Computed values

We ran rSCAN on the trigonal CaMg2Sb2 (10-11) surface in P-3m1 (17.7-Å-thick slab) and found that its ionization energy is 5.20 eV.
We ran DFT (PBE) on a neutral vacancy on the Pd sublattice (V_Pd) in cubic Ag3Pd in Pm-3m (simulation box of 32 atoms) and found that its density of states within about 0.4 eV of the Fermi level is 0.286 states/eV per atom.
We ran rSCAN on rhombohedral Rb2Sn2O3 in R-3m and found that its calculated widest gap near the Fermi level is 1.305 eV and its calculated gap between filled and empty levels is 1.305 eV.
When a slab cut parallel to the (001) plane of CoSi (thickness ~9 Å, Ni replacing the outermost Co atoms) is calculated with DFT (PBE), the density of states within about 0.2 eV of the Fermi level is 0.468 states/eV per atom.